Calculated properties

LAK gives In5N3As2 in I4/mmm, tetragonal (remark: doubtful: it includes the strain energy of another functional's geometry) an energy of formation of 0.4 eV per atom.

r2SCAN+D3(BJ) gives ZnSn2O3 in P4mm, tetragonal a hole mass (harmonic mean over directions) of 0.777 m_e.

DFT-PBEsol gives NbCu3Al2 in P63/mmc a volume of 14 Å³ per atom.

TASK gives Mg4MnCd3S4Te4 in Cm, monoclinic (+4.5% strain along [010], no Poisson relaxation) a largest spin moment on one atom of 4.573 μB.